Computed values

cubic Li2MgCd [#216] was studied in r2SCAN meta-GGA, where its volume per atom equals 19 A^3/atom.
monoclinic NiMo2O7 [#4] was studied in DFT (PBE), where its volume per atom equals 17 A^3/atom.
Within r2SCAN+rVV10, Fr2IBr5 [Fmmm] is found to have a volume per atom of 41 A^3/atom.
Within r2SCAN meta-GGA, SrMnSbAs [Imm2] is found to have a volume per atom of 26 A^3/atom.
orthorhombic Ba2SiS4 [#62] was studied in r2SCANh, where its volume per atom equals 32 A^3/atom.
orthorhombic Sr3Cu2O4 [#38] was studied in r2SCAN meta-GGA, where its volume per atom equals 18 A^3/atom.
Within DFT (PBE), orthorhombic Tb3NbO7 [#38] is found to have a volume per atom of 14 A^3/atom.
monoclinic Mg3Hf2Nb2S8 [#8] was studied in r2SCAN meta-GGA, where its volume per atom equals 18 A^3/atom.
Ba2Fe5O8(BO3) [P3] was studied in r2SCAN meta-GGA, where its volume per atom equals 13 A^3/atom.
Within r2SCAN meta-GGA, orthorhombic Cs2BeF4 [#62] is found to have a volume per atom of 19 A^3/atom.
triclinic Mg2Al4Te3S5 [#1] was studied in r2SCAN meta-GGA, where its volume per atom equals 26 A^3/atom.
orthorhombic K2C2O5 [#44] was studied in r2SCAN meta-GGA, where its volume per atom equals 15 A^3/atom.